Formula; System; Method; Remark; Harmonic wavenumber (intensity-weighted mean) [cm-1]; Harmonic wavenumber with D in place of H [cm-1]
OH-terminated α-cristobalite SiO2(101) with 4.9 single Si-OH groups per nm²; "band of the umbrella of CH3 bonded to N (mixed with the antisymmetric deformation of CH3 bonded to Si; 2 modes per cell) at the reacting site after the step O-H* + SiMe2(NMe2)2 → O-SiMe2(NMe2)* + HNMe2, 1.6 nm² surface cell"; r2SCAN+rVV10; "such values missed their lab check in r2SCAN+rVV10; the product may have lower forms"; 1454; 1104